formula  space group  system  theory  remark  result
Zn7Ge(SH)16  C2  -  r2SCAN  -  formation energy -0.43 eV/atom
L12 FePd3  Pm-3m  -  r2SCAN  -  density 10.83 g/cm³; energy above competing phases 2 meV/atom; cohesive energy 4.40 eV/atom; states at Fermi level 0.46 per eV per atom
monoclinic CuZn7Al7GeP8S8  No. 8  -  r2SCANh  -  formation energy -0.82 eV/atom
Ca3MgZrO6  R-3c  -  r2SCAN  -  density 3.83 g/cm³; energy above competing phases 164 meV/atom; cohesive energy 5.98 eV/atom
triclinic Ca23PbW7PoO48  No. 2  -  r2SCANh  -  volume 13.0 Å³/atom
Nd3GdAl4O12  Pm  (121) surface  HSE06, as a correction to r2SCAN  4f levels left out  electron affinity by HSE06 2.20 eV; ionisation energy by HSE06 7.79 eV
orthorhombic MgPd4  No. 65  -  r2SCAN  -  shear modulus 46 GPa; Young's modulus 126 GPa
Y2Mn2B7C  Pmc21  -  r2SCAN  -  theoretical band gap 0.00 eV
Hf3N4H2  R-3m  -  r2SCAN  -  volume 10.6 Å³/atom
PdCd4  I4/m  -  r2SCAN+rVV10  -  mean surface energy of the equilibrium shape 0.92 J/m²; flatness of the equilibrium shape 1; elongation of the equilibrium shape 1.02; sphericity of the equilibrium shape 0.92; formation energy of a 5 nm particle -0.068 eV per atom
trigonal ordered Ge0.5Si0.5SbAs  No. 156  -  r2SCAN  -  net magnetic moment 0.00 μB/atom
rhombohedral Sc2Hf3B2C4  No. 166  (01-15)-oriented surface  r2SCAN  -  surface energy 2.29 J/m2
orthorhombic Ti7In2B12  No. 71  -  PBEsol  -  density 5.37 g/cm³; energy above competing phases 56 meV/atom; states at Fermi level 0.20 per eV per atom
monoclinic Mg4RuBr4Cl6  No. 12  -  r2SCAN+rVV10  -  volume 23.1 Å³/atom
monoclinic Co5Ni2Pt5  No. 11  -  r2SCAN  -  shear modulus 91 GPa; Young's modulus 239 GPa
tetragonal Sc4Zr2Ti3Al19  No. 123  -  BEEF-vdW  -  formation energy -0.43 eV/atom